Calculated properties

Q: What does rVV10 give for SnPtS₂Te₂ in P3m1 (remark: doubtful: it relaxed to a cell whose proportions differ from the given one's by over 8%)?
A: The lowest zone-center optical phonon frequency (negative if imaginary) is 26.82 cm^-1.

Task: estimate the DFT-PBEsol result for Al₄NP₂Sb in P3m1.
Answer: lowest zone-center optical phonon frequency (negative if imaginary) 43.77 cm^-1

Task: estimate the DFT-PBEsol result for CsHF in C2/m (+0.75% uniaxial strain parallel to [100]).
Answer: lowest zone-center optical phonon frequency (negative if imaginary) 35.59 cm^-1, ⟨ε_∞⟩ 2.187 and long-wavelength refractive index n_∞ averaged over polarisation directions 1.479

Task: estimate the DFT-PBEsol result for CdNaRbO₂ in C2/m.
Answer: lowest zone-center optical phonon frequency (negative if imaginary) 48.72 cm^-1

Q: What does PET-OMAD-S (machine-learned potential) give for RuTiCN in R3̄m?
A: The lowest zone-center optical phonon frequency (negative if imaginary) is -159.9 cm^-1.

Q: What does PET-MAD-S 1.6 (machine-learned potential) give for L12 Rh₃V (uniaxial ε_[001] = +2.4%, ε_⊥ = 0)?
A: The lowest zone-center optical phonon frequency (negative if imaginary) is 114.4 cm^-1.

Q: What does DFT-HSE06 give for W₂Hf₃ in R3̄m (cell parameters taken from Ta₃W₂)?
A: The lowest zone-center optical phonon frequency (negative if imaginary) is 109.4 cm^-1.

Q: What does DFT-r2SCAN give for stannite HgCu₂GeS₄ in I4̄2m ((110) plane strained biaxially by -1%)?
A: The lowest zone-center optical phonon frequency (negative if imaginary) is 41.46 cm^-1.